{"compound": "CaRhBi2 (1 0 0)", "space_group": "P4/nmm", "system": "9.0 Å thick layer", "method": "rev-vdW-DF2", "near-Fermi-level density of states (DOS, window half-width ≈ 0.2 eV) [states/eV per atom]": 0.338}
{"compound": "Sc4Ag2ZnGa (11-20)", "space_group": "R-3m", "system": "9.5 Å thick layer", "method": "HSE06", "near-Fermi-level density of states (DOS, window half-width ≈ 0.2 eV) [states/eV per atom]": 0.633}